Crystal; Symmetry; Case; Method; Remark; Result
intermetallic WAl12; #204; Ga at the Al position, 1-in-24 replacement; GGA-PBEsol; -; density of states within about 0.4 eV of the Fermi level 0.330 states/eV per atom
intermetallic ZnAl6; #166; -; DFT-LDA; -; density of states within about 0.4 eV of the Fermi level 0.376 states/eV per atom
TiNbCo6; P4/mmm; Ta substituting for Nb, 1 in 4; GGA-PBEsol; -; density of states within about 0.4 eV of the Fermi level 1.272 states/eV per atom
lead cadmium telluride PbCdTe2; #166; neutral Pb vacancy, 28 atoms per supercell; GGA-PBEsol; doubtful; density of states within about 0.4 eV of the Fermi level 0.314 states/eV per atom
molybdenum platinum silicide MoPt2Si3; #26; -; GGA-PBEsol; -; density of states within about 0.4 eV of the Fermi level 0.205 states/eV per atom
ordered Nb3Al0.5In0.5; #200; Ta at the Nb position, Ta doping level: 16.7%; LAK; -; density of states within about 0.4 eV of the Fermi level 1.169 states/eV per atom
zirconium aluminum oxide Zr10Al6O; #162; neutral Al-on-Zr antisite defect (site 3 of 3), 34 atoms per supercell; GGA-PBEsol; -; density of states within about 0.4 eV of the Fermi level 0.822 states/eV per atom
OsO2; P42/mnm; P substituting for O, 1 in 16; vdW-DF-C09; -; density of states within about 0.4 eV of the Fermi level 0.529 states/eV per atom
CrMo; Pm-3m; -; GGA-PBE; doubtful; "density of states within about 0.4 eV of the Fermi level 0.710 states/eV per atom; Drude plasma energy (mean over directions) 5.767 eV; resistivity times mean free path, ρλ (mean over directions) 7.853 10⁻¹⁶ Ω m²; energy of mixing from Cr and Mo in the Im-3m structure 53.84 meV/atom"
WMoAl10; P312; neutral Al vacancy (site 3 of 5), 36-atom cell; GGA-PBE; -; density of states within about 0.4 eV of the Fermi level 0.286 states/eV per atom
ruthenium palladium silicide RuPdSi4; #166; neutral Si vacancy (4-fold site), 24 atoms per supercell; r²SCAN; doubtful; density of states within about 0.4 eV of the Fermi level 0.320 states/eV per atom
nickel cobalt oxide NiCoO2; #166; Bi at the Co position, 1-in-7 replacement; GGA-PBEsol; -; "density of states within about 0.4 eV of the Fermi level 0.635 states/eV per atom; spin polarisation near the Fermi level -14.78 %; net spin moment of the cell 2.505 μB; largest spin moment on one atom 0.495 μB"
Li2Si; R-3m; -; GGA-PBEsol; -; density of states within about 0.4 eV of the Fermi level 0.190 states/eV per atom
ordered Hf0.25Ti0.75N; #166; Zr at the Ti position (site 2 of 2), 1-in-12 replacement; GGA-PBEsol; -; density of states within about 0.4 eV of the Fermi level 0.383 states/eV per atom
tungsten niobium oxide WNbO4; #187; Al at the Nb position, 1-in-4 replacement; r²SCAN; -; density of states within about 0.4 eV of the Fermi level 0.132 states/eV per atom
titanium platinum selenide TiPtSe4; #164; -; SCAN; -; density of states within about 0.4 eV of the Fermi level 0.257 states/eV per atom